Simulation summary

When a polar o-phase (Pca21) HfO2 (101) film with 4 layers of metal ions and vacuum on both sides (bare slab, polar direction along c) is calculated with r²SCAN on r²SCAN+rVV10 geometries (remark: not checked against measurements; includes the effect of the field from its faces' net charge), the slab energy in excess of the bulk crystal divided by the total area of both surfaces is 1.946 J m-2 and the energy above the bulk monoclinic (P21/c) polymorph is 1167.0 meV per cation. When a free-standing (001) film of 8 cation layers cut from non-polar orthorhombic (Pbcn) ZrO2 (indexed on a 5.0 × 5.6 × 5.2 Å cell, bare) is calculated with HSE06 on r²SCAN+rVV10 geometries (remark: not checked against measurements; the Pbcn crystal isn't quite a minimum; the film left that phase as it relaxed, and what it became depends on the search), the slab energy in excess of the bulk crystal divided by the total area of both surfaces is 1.474 J m-2, the energy above the bulk monoclinic (P21/c) polymorph is 436.8 meV per cation and the size of the vacuum-level shift from one face to the other is 0.00 eV. We ran r²SCAN on r²SCAN+rVV10 geometries on a polar o-phase (Pca21) Hf0.5Zr0.5O2 (001) film with 6 layers of metal ions and vacuum on both sides (polar axis c, Hf and Zr in alternate planes, with 1 × (O²⁻ added on the positive face and O²⁻ taken off on the negative face) per 26 Å² cell, faces named by its polarization as cut) (remark: not checked against measurements; the film left that phase as it relaxed, and what it became depends on the search) and found that its slab energy in excess of the bulk crystal divided by the total area of both surfaces is 1.473 J m-2, its energy above the bulk monoclinic (P21/c) polymorph is 460.6 meV per cation and its vacuum level difference between the polar faces (positive minus negative) is 0.00 eV.